Calculated properties

Compound, Space group, Case, Theory, Remark, Magnetic moment [Bohr magnetons per atom], measured
manganese indium iron oxide Mn4InFeO7, #194, -, r²SCAN, -, 0.00, -
TiCo2Al, P4/mmm, -4.5% uniaxial strain along [001], r²SCAN, -, 0.26, unstrained TiCo2Al (Fm-3m): saturation moment per atom 0.177 μB (at 4.2 or 5 K)
niobium molybdenum rhenium sulfide NbMo2ReS8, #187, -1.6% (0001) biaxial strain, PBE+D3(BJ), -, 0.04, -
manganese indium carbide Mn3InC, #221, ferromagnetic (111) sheets with alternating magnetization, r²SCAN, -, 0.00, -
lithium iron cobalt oxide Li4Fe3CoO8, #12, -, PBE+U, -, 0.94, -
HfZr2VN4, Pmm2, -, GGA-PBEsol, -, 0.13, -
CaFeOS, #36, at 8 GPa, GGA-PBE, -, 0.00, -
silver vanadium telluride AgVTe2, #166, -, SCAN, not the ground state, 0.53, -
rutile FeF2, P42/mnm, "+2% biaxial strain in the (001) plane, other dimensions held", r²SCAN, -, 0.00, "FeF2 (amorphous): saturation moment per atom 1.3 μB (film, approximate; saturated at high field, below 21 K, magnetization)"
MgVPBr, #123, -, GGA-PBE, -, 0.00, -
intermetallic IrCo2Ni, #123, -, GGA-PBEsol, -, 1.08, -
titanium vanadium oxide TiVO4, #119, -, DFT-LDA, -, 0.15, -
CrMnTe2, R3m, -, GGA-PBE, -, 2.25, -
iron bismuth selenide FeBi2Se4, -, 2D sheet, GGA-PBE, -, 0.06, -
manganese telluride MnTe, #225, at 3 GPa, r²SCAN, -, 2.41, -
manganese palladium antimonide MnPd2Sb, #225, at the lattice parameters of MnCo2Sb, PBE+D2, -, 0.96, unstrained MnPd2Sb (L21): saturation moment per atom 1.1 μB (spontaneous magnetisation at 4.2 or 5 K)
bcc Fe, Im-3m, +3% biaxial strain in the (001) plane, WC, -, 2.20, unstrained Fe (Im-3m): saturation moment per atom 2.216 μB (near 0 K)
MnNiP2S6, #5, -3.6% (001) biaxial strain, PBE0, -, 0.30, -
CoZnTe2, R3m, +1.5% uniaxial strain along [1-100], GGA-PBEsol, -, 0.39, -
KRbCr2O3, R-3m, at 3 GPa, r²SCAN, -, 1.11, -
CsCl-type MnPd, -, +1% [001] uniaxial strain, GGA-PBEsol, -, 0.00, -
lithium nickel silver fluoride LiNi6Ag2F18, #150, -, PBE+U, -, 0.11, -
sodium manganese vanadium oxide Na2Mn3VO8, #166, -, GGA-PBEsol, -, 0.70, -
sodium nickel cobalt arsenide Na2NiCoAs2, #115, -, GGA-PBE, -, 0.28, -